Calculated properties

crystal  functional  remark  harmonic free energy of adsorption at 10 Pa (200 °C) [eV]  harmonic free energy of adsorption at 10 Pa (300 °C) [eV]  harmonic free energy of adsorption at 10 Pa (400 °C) [eV]
Zn(C2H5)F* on Mo(110)  rev-vdW-DF2  this method missed its lab check on binding energies; some starts fell apart, so it may be short-lived  -0.56  -0.29  -0.03